PbB2ZrS5O (P1, no. 1) / DFT (LDA) / energy of mixing from PbB2ZrO6 and PbB2ZrS6 in the R-3 structure 2.180 meV/atom